Calculations on RuO4 adsorbed on a full inhibitor layer of acetic acid (bound by AcOH + OH* → C2H3O2* + H2O; 3.4 per nm²), less one molecule per cell, on amorphous SiO2 with 4.1 OH per nm² (1.45 nm² cell) with optB88-vdW//r2SCAN+rVV10 (remark: not checked against measurements; one patch of a glass that a learned potential made; the slab has a lower form) yield a molecular adsorption energy (negative if bound) of -0.56 eV.